DFT results

Within r2SCAN+U, ZnCrSF5 (P1) is found to have a K/G of 1.51, a compressional wave velocity of 3.86 km s⁻¹, a shear-wave speed cs of 2.29 km s⁻¹, a Debye velocity of 2.54 km s⁻¹, a Debye temperature TD of 299 K and a minimum lattice thermal conductivity of 0.74 W/(m·K). Within r2SCAN+rVV10, BaAg₂InSe₄ (I4̄2m, tetragonal) (remark: metallic, and in good metals electrons carry most of the heat) is found to have a K/G of 2.57, a compressional wave velocity of 3.47 km s⁻¹, a shear-wave speed cs of 1.76 km s⁻¹, a Debye velocity of 1.97 km s⁻¹, a Debye temperature TD of 196 K and a minimum lattice thermal conductivity of 0.43 W/(m·K). GdNiGe₃ (Cmmm, orthorhombic) was studied in DFT-r2SCAN (remark: metallic, and in good metals electrons carry most of the heat), where its K/G equals 1.49, its compressional wave velocity equals 5.00 km s⁻¹, its shear-wave speed cs equals 2.97 km s⁻¹, its Debye velocity equals 3.29 km s⁻¹, its Debye temperature TD equals 373 K and its minimum lattice thermal conductivity equals 0.88 W/(m·K). Ru2Ir3Zn (P4/mmm) was studied in DFT-r2SCAN (remark: metallic, and in good metals electrons carry most of the heat), where its K/G equals 1.77, its compressional wave velocity equals 5.52 km s⁻¹, its shear-wave speed cs equals 3.13 km s⁻¹, its Debye velocity equals 3.48 km s⁻¹, its Debye temperature TD equals 432 K and its minimum lattice thermal conductivity equals 1.1 W/(m·K). Sr₂Ag₄Zn₃Al (P4̄m2, tetragonal) was studied in DFT-r2SCAN (remark: metallic, and in good metals electrons carry most of the heat), where its K/G equals 5.11, its compressional wave velocity equals 3.45 km s⁻¹, its shear-wave speed cs equals 1.36 km s⁻¹, its Debye velocity equals 1.54 km s⁻¹, its Debye temperature TD equals 164 K and its minimum lattice thermal conductivity equals 0.44 W/(m·K). Within DFT-r2SCAN, Ti₄Nb₄Al (Fmmm, orthorhombic) (remark: metallic, and in good metals electrons carry most of the heat) is found to have a K/G of 4.39, a compressional wave velocity of 5.16 km s⁻¹, a shear-wave speed cs of 2.16 km s⁻¹, a Debye velocity of 2.44 km s⁻¹, a Debye temperature TD of 279 K and a minimum lattice thermal conductivity of 0.78 W/(m·K). La₃AuTe₂ (C2/m, monoclinic) was studied in r2SCAN+rVV10 (remark: metallic, and in good metals electrons carry most of the heat), where its K/G equals 2.86, its compressional wave velocity equals 3.40 km s⁻¹, its shear-wave speed cs equals 1.66 km s⁻¹, its Debye velocity equals 1.87 km s⁻¹, its Debye temperature TD equals 174 K and its minimum lattice thermal conductivity equals 0.37 W/(m·K). ZnTe2O5 (Pbcn) was studied in DFT-r2SCAN, where its K/G equals 2.21, its compressional wave velocity equals 4.47 km s⁻¹, its shear-wave speed cs equals 2.38 km s⁻¹, its Debye velocity equals 2.66 km s⁻¹, its Debye temperature TD equals 323 K and its minimum lattice thermal conductivity equals 0.86 W/(m·K). Zr₁₀NiSnSb₄ (I422, tetragonal) was studied in DFT-r2SCAN (remark: metallic, and in good metals electrons carry most of the heat), where its K/G equals 2.08, its compressional wave velocity equals 5.07 km s⁻¹, its shear-wave speed cs equals 2.74 km s⁻¹, its Debye velocity equals 3.06 km s⁻¹, its Debye temperature TD equals 327 K and its minimum lattice thermal conductivity equals 0.76 W/(m·K). Within DFT-r2SCAN, Y₃Pt₁₂Al (P4/mmm, tetragonal) (remark: metallic, and in good metals electrons carry most of the heat) is found to have a K/G of 2.69, a compressional wave velocity of 4.23 km s⁻¹, a shear-wave speed cs of 2.11 km s⁻¹, a Debye velocity of 2.37 km s⁻¹, a Debye temperature TD of 276 K and a minimum lattice thermal conductivity of 0.72 W/(m·K). RbKSb2S4 (C2) was studied in r2SCAN+rVV10, where its K/G equals 2.77, its compressional wave velocity equals 2.90 km s⁻¹, its shear-wave speed cs equals 1.43 km s⁻¹, its Debye velocity equals 1.61 km s⁻¹, its Debye temperature TD equals 154 K and its minimum lattice thermal conductivity equals 0.33 W/(m·K). CaGeO₃ (calcium metagermanate) (P1̄, triclinic) was studied in DFT-r2SCAN, where its K/G equals 2.06, its compressional wave velocity equals 5.55 km s⁻¹, its shear-wave speed cs equals 3.01 km s⁻¹, its Debye velocity equals 3.36 km s⁻¹, its Debye temperature TD equals 421 K and its minimum lattice thermal conductivity equals 1.1 W/(m·K). In experiments on CaGeO3 (P-1), the longitudinal speed of sound is 6.01 km/s (wollastonite) and the transverse speed of sound is 3.31 km/s (wollastonite).